Task: estimate the PET-OMat-S+D3(BJ) (machine-learned potential) result for a neutral Ga vacancy defect (site 4 of 6) in triclinic ordered In0.125Ga0.75Al0.125P (P1, #1) (32-atom cell, from the pure elements).
Answer: E_f 2.71 eV

Q: What does MACE-MPA-0 (machine-learned potential) give for a neutral Ru vacancy defect in tetragonal Ba3Ga4Ru4 (I-42m, #121) (33-atom cell, from the pure elements)?
A: The E_f is -0.08 eV.

Q: What does HSE06 hybrid DFT give for a neutral Al vacancy defect in monoclinic AlGa2Ni (P2_1/m, #11) (24-atom cell, from the pure elements) (remark: doubtful: it includes the strain energy of another functional's geometry)?
A: The E_f is 1.02 eV.

Q: What does SevenNet-l3i5 (machine-learned potential) give for a neutral Ga vacancy defect (next to 3 As and 1 Sb) in monoclinic As2Ga2InSb (Cm, #8) (36-atom cell, from the pure elements)?
A: The E_f is 1.50 eV.